Computed values

compound  symmetry  case  functional  remark  result
otherwise clean GaAs(001)-β2(2×4)  -  reaction AsH2* → AsH* + H* (decomposition of an adsorbed fragment; the group's H moves to a surface As atom that is three or more bonds from its site, and its As atom bonds to a surface Ga atom that is two bonds from its site) at a threefold atom at the trench's edge and the dimer atom that it bears (Ga-AsH2 and As-H), 2.55 nm² cell  r2SCAN+rVV10  -  H-As bond length of the newly formed bond in the product 1.51 Å; As-Ga bond length of the newly formed bond in the product 2.56 Å
4H-SiC  -  Mg–O defect pair (Mg_Si–O_i), 4H host, defect with charge 0 and Cs point-group symmetry  r2SCAN  -  oxygen–carbon bond distance in the defect center 1.317 Å; net spin magnetic moment 0 μ_B
HMe-amd adsorbed on Rh(111)  -  HMe-amd: N,N'-dimethylacetamidine  detailed balance with unit sticking on rev-vdW-DF2  this method missed its lab check on binding energies  base-10 logarithm of the desorption rate constant in s⁻¹ at 200 °C -1.2; base-10 logarithm of the desorption rate constant in s⁻¹ at 300 °C 2.5; base-10 logarithm of the desorption rate constant in s⁻¹ at 400 °C 5.1
amorphous phase of In-Ga-Zn-O with 1:1:4 cation stoichiometry  -  Zn atom (bonded to 4 O at 1.96 to 2.05 Å) (the lower in coupling of 2 such), quenched sample no. 4, free of defects  HSE06 on r2SCAN geometries  such values missed their lab check; a learned potential made the glass  C_Q(⁶⁷Zn) 18.0 MHz
the Σ17 (410)[001] symmetric tilt grain boundary in rock-salt MgO  -  -  HSE06  not checked against measurements  W_sep 1.09 J m-2
a-InGaZnO4 (cooling rate 270 K/ps)  -  Zn atom (with a share of the trapped electrons; neighbours O at 1.97, 2.13 and 2.17 Å; nearest metal In at 2.63 Å; 1.83 Å from the defect) at an O vacancy holding one H (charge -1; as H on metal; the missing O was bonded to 2 In, 1 Ga and 1 Zn; nearest metals Zn at 1.8 Å, In at 1.8 Å, Ga at 1.9 Å, In at 2.7 Å and Ga at 3.3 Å)  HSE06 on r2SCAN geometries  such values missed their lab check; a learned potential made the glass; it may ionize in a larger cell; metals trap two of the electrons, and in HSE06 such forms are almost never as stable as charge +1; includes a lasting rearrangement of the glass  C_Q(⁶⁷Zn) -17.2 MHz; EFG asymmetry parameter η 0.46
gas-phase reaction MoHBr4 → MoBr3 + HBr  -  -  PBE0-D3(BJ)  not checked against measurements; the products need a change of spin  enthalpy of activation at 298 K (one step) 106.0 kJ mol⁻¹; one-step entropy change on activation at 298 K and 1 bar 19 J/(mol K)
a-SiC:H with 42 at.% H (modeled as Si40C44H60)  -  reaction Si-H + HF → Si-F + H2 of one molecule with one Si-H bond, lowest value found among bonds of this type  r2SCAN on r2SCAN+rVV10 geometries  the same calculation in r2SCAN+rVV10 missed its lab check on reaction energies; the glass is a bond-switching model  reaction energy E_rxn (w.r.t. the isolated molecule and bare glass, by-product outgassed, negative if downhill) -1.52 eV
gas-phase reaction ZrCl3(NiPr2) → ZrCl3 + NiPr2  -  -  ωB97M(2)//PBE0-D3(BJ)  not checked against measurements  bond dissociation enthalpy (BDE) at 298 K 391.2 kJ mol⁻¹
gaseous ZrF4(OMe2)  -  name: (dimethyl ether)tetrafluorozirconium  ωB97X-D3(BJ)  -  smallest zirconium–fluorine internuclear separation (central atom to ligand) 1.911 Å; longest Zr–F distance from the central atom to a ligand 1.923 Å; distance between Zr and O 2.355 Å; min ∠F-Zr-F 100 deg; largest ∠F–Zr–F 120 deg; minimum bond angle θ(F–Zr–O) 80 deg
ferroelectric orthorhombic HfO2  -  Hf-site Ta (Ta_Hf), total spin moment of 1 μB in the 0 charge state and 2 μB in the -1 charge state  HISS  such barriers missed their lab check, and real ones can be far lower  classical thermal barrier for electron capture from the 1D configuration-coordinate model, starting charge state 0 0.02 eV; Marcus activation energy for electron capture by the defect in charge state 0 0.01 eV
TiN  Fm-3m  Ti-site Mn (Mn_Ti)  RPBE on r2SCAN geometries  not checked against measurements  solution energy of Mn relative to bulk Mn and bulk Ti 3.07 eV